When the surface reaction CH3CH(CH3)OH_ads → CH3CH(CH2)OH_ads + H_ads on Mo(110) with 1.8 × 10¹⁴ cm⁻² of preadsorbed CH2CHCHCH2 (1.12 nm² of surface per periodic cell) is calculated with harmonic transition-state theory on RPBE//rev-vdW-DF2 (remark: the layer has a lower arrangement that the search missed; may be too fast, as any rise to the separated fragments isn't counted; the reactant is unbound in this method, so this means little), the log10 of the forward rate coefficient in s⁻¹ at 200 °C is 4.8, the log10 of the forward rate coefficient in s⁻¹ at 300 °C is 6.1 and the log10 of the forward rate coefficient in s⁻¹ at 400 °C is 7.0.

When the aqueous cleavage of the Si-Sb bond of SiH2(OH)-SbH2 (a cluster model of antimony-doped silicon) by acid hydrolysis with H3O⁺ (3 further explicit waters, etchant at 1 mol/L, associative path) is calculated with r2SCAN-D4/SMD//B3LYP-D4 (remark: this method missed its lab check; no saddle was found, so a constrained structure stands in for it; probably too high, as the hydronium must stay beside the bond), the Gibbs free energy change ΔG on going from the separated reactants to the second TS (Si–O bond formation) at 25 °C is 107.5 kJ mol⁻¹.

We ran ωB97X-D3(BJ) on the reactant complex of the gas-phase abstraction MoH2(EtCp)2 + O → MoH(EtCp)2 + OH (spin triplet) and found that its Mo-H bond length (bond that breaks during the reaction) is 1.68 Å, its Mayer bond index of the Mo-H bond that the reaction cleaves is 0.78, its O-H internuclear distance for the bond formed in going from reactants to products is 1.94 Å and its Mayer bond order of the O–H bond formed in the reaction is 0.07.

When P at a vacancy trap on the Os sublattice of OsAl (space group Pm-3m) (7 Os and 4 Al around P, with one Al hop giving V_Al + Al_Os) is calculated with r2SCAN, the energy quantum of the softest of the three localised phosphorus vibrations with the host held fixed is 32 meV, the ħω_2 of P in the frozen host (ω1 ≤ ω2 ≤ ω3) is 32 meV and the highest P vibrational frequency ħω in the rigid-lattice approximation is 39 meV.

We ran r2SCAN on r2SCAN+rVV10 geometries on a W atom (bonded to 6 F) of intact adsorbed WF6 on fluorinated monoclinic HfO2(-111) with a surface F density of 18.3 × 10¹⁴ cm⁻² (surface coverage 0.76 nm⁻²) (remark: the surface is metastable, as it has a lower form; a bond of the surface opens) and found that its Bader charge on W in the ground state is 3.43 e.

When the reaction CH3OH* → CH3* + OH* on Ru(0001) precovered with 5.9 CH3 per nm² (1.02 nm² of surface per periodic cell) is calculated with RPBE//rev-vdW-DF2 (remark: the reactant is unbound in this method, so this means little), the intrinsic activation energy of the surface step, from the adsorbed reactant is 1.44 eV.

We ran optB88-vdW//rev-vdW-DF2 on HBr adsorbed on Sc/Si-terminated ScSi(010) (axes c < a < b) (remark: the same calculation in rev-vdW-DF2 missed its lab check on binding energies; some starts fell apart, so it may be short-lived) and found that its adsorption Gibbs free energy ΔG_ads(T, p) at T = 200 °C and p = 10 Pa, harmonic approximation is 0.52 eV, its adsorption Gibbs free energy ΔG_ads(T, p) at T = 300 °C and p = 10 Pa, harmonic approximation is 0.73 eV and its adsorption Gibbs free energy ΔG_ads(T, p) at T = 400 °C and p = 10 Pa, harmonic approximation is 0.94 eV.

When the reaction ScCp3* → Sc(cyclo[CCHCHCHCH])Cp2* + H* on Al/Sc-terminated Al3Sc(111) precovered with 3.4 C2H5 per nm² (2.03 nm² cell) is calculated with RPBE//rev-vdW-DF2 (remark: the surface itself rearranges; the layer rearranges into a higher form than its reference, and a lower one may exist), the change in transition-state energy from the clean surface, with both energies relative to the gas is 1.19 eV.

When tin on the indium sublattice at the P-core 30° Shockley partial dislocation in indium phosphide (InP) (space group F-43m) (Burgers vector 1/6⟨112⟩, line along ⟨110⟩, glide plane (111), core structure: glide set, with its core atoms paired along the line, one defect per 16.7 Å of line) is calculated with HSE06 on r2SCAN geometries (remark: not checked against measurements; includes the potential of a charged line, which depends on the cell), the core-site defect level (+1/-1) above bulk Ev is 1.04 eV.

When the abstraction reaction RhH(CO)4 + CF3 → Rh(CO)4 + CHF3 in the gas phase is calculated with ωB97M-V//ωB97X-D3(BJ) (remark: this method missed its lab check on transition metals' reaction enthalpies), the heat of reaction ΔH at 298 K is -157.1 kJ mol⁻¹, the Gibbs free energy of the products relative to the reactants at 100 °C and 1 bar is -157.2 kJ mol⁻¹, the Gibbs free energy of the products relative to the reactants at 200 °C and 1 bar is -157.0 kJ mol⁻¹, the Gibbs free energy of the products relative to the reactants at 300 °C and 1 bar is -156.6 kJ mol⁻¹ and the Gibbs free energy of the products relative to the reactants at 400 °C and 1 bar is -156.1 kJ mol⁻¹.

We ran r2SCAN+rVV10//rev-vdW-DF2 on H2O2* → OOH* + H* on Rh(111) precovered with 11.9 O/nm² (1.01 nm² of surface per periodic cell) (remark: not checked against measurements; the layer rearranges into a higher form than its reference, and a lower one may exist; an adsorbed state may be short-lived; the slab's lower magnetic state isn't used) and found that its reaction energy at infinite separation of the adsorbed species is 0.94 eV.

When one adsorbed Pd atom on an Nb(110) substrate is calculated with r2SCAN+rVV10, the shortest distance to an Nb atom at the most stable adsorption site is 2.57 Å, the adsorption height at the most stable site, measured from the clean surface's topmost atom is 1.94 Å, the Bader charge at the most stable site is -0.78 e and the adatom local spin magnetic moment, magnitude, by Hirshfeld analysis at the energetically most favourable site is 0.00 Bohr magnetons.

When the reaction PH3(g) + CH3* → PH2* + CH4(g) (exchange with a surface group; the molecule's H atom bonds to the surface group's C atom, and the rest of the molecule stays on the surface) at a surface In atom on InAs (110) surface, otherwise clean (neighbouring As site occupied by H, cell area 1.57 nm²) is calculated with transition-state theory on HSE06-D3(BJ)//r2SCAN+rVV10 (remark: not checked against measurements), the log10 r (r in s⁻¹ per free site), from the gas phase at 1 Torr and 400 °C is 0.2, the log10 r (r in s⁻¹ per free site), from the gas phase at 1 Torr and 550 °C is 0.6, the log10 r (r in s⁻¹ per free site), from the gas phase at 1 Torr and 700 °C is 0.8, the log k (base 10, s⁻¹) referenced to the adsorbed state, T = 400 °C is 4.0, the log k (base 10, s⁻¹) referenced to the adsorbed state, T = 550 °C is 5.4 and the log k (base 10, s⁻¹) referenced to the adsorbed state, T = 700 °C is 6.3.

When the aqueous GeH2(GeH3)-H + NH2O⁻ reaction (Ge–H scission in a cluster model of Ge) (associative pathway, 3 additional explicit waters, etchant concentration 1 mol/L) is calculated with LC-ωPBE-D3(BJ)/SMD//B3LYP-D4 (remark: this method missed its lab check), the ΔGRC relative to isolated reactants (T = 25 °C) is 25.5 kJ mol⁻¹, the first transition-state free energy with respect to infinitely separated reactants (germanium–oxygen bond formation and hydrogen transfer, 25 °C) is 93.8 kJ mol⁻¹, the ΔG(INT1, adduct) at 25 °C relative to separated reactants is 85.9 kJ mol⁻¹, the Gibbs free energy of the second intermediate (bond cleaved, new group on the central atom) relative to the separated reactants at 25 °C is 116.4 kJ mol⁻¹, the ΔG(TS3, H transfer) vs. separated reactants at 25 °C is 127.2 kJ mol⁻¹ and the Gibbs free energy of the product complex relative to the separated reactants at 25 °C is 30.9 kJ mol⁻¹.

We ran r2SCAN+rVV10//rev-vdW-DF2 on the reaction CH3CNHCH2* → CH3CNHCH* + H* on Co/Si-terminated CoSi2(110) (remark: not checked against measurements) and found that its reaction energy at infinite separation of the adsorbed species is 0.08 eV.

We ran r2SCAN+rVV10 on the band of the Si-O stretch of OH bonded to Hf and Si (mixed with the torsion of OH bonded to Si; 2 modes per cell) at the reacting site before the step Hf-O-H* + TiCl4 → Hf-O-TiCl3* + HCl (earlier: HfCl4 binds at O-H and loses Cl as HCl, then H2O replaces the grafted group's Cl with OH, releasing HCl (three times)) on Q³ α-cristobalite SiO2(101) surface (4.9 SiOH nm⁻²) (cell covering 1.6 square nanometres) (remark: not checked against measurements) and found that its infrared intensity I⊥ (per cell, field perpendicular to the surface plane) is 23 km/mol.